First-principles data

bare Ir(111), surface Ir atom (bonded to 9 Ir, and to Cl of the adsorbate; level with the adsorbate-free surface's top heavy atom; one of 6 alike) beside the adsorbed product of the step WCl4* → WCl3* + Cl* (earlier: WCl5 dissociates at its bond to Cl), coverage 0.98 per nm² by PBEsol ΔSCF on r2SCAN+rVV10 geometries (remark: its lab check passed, but had no case like this; the product may have lower forms) -> Ir 4f7/2 core-level binding energy (CLBE, Fermi-level reference, aligned to one measured peak) 60.48 eV, Ir 4f7/2 core-level shift with respect to the substrate line -0.32 eV